monoclinic vanadium molybdenum sulfide VMo2S4 (space group C2/m) by r2SCAN meta-GGA -> maximum on-site magnetic moment 2.12 μB, spontaneous magnetization 0.00 T, energy of the lowest non-ferromagnetic order relative to the ferromagnetic state -177 meV per magnetic atom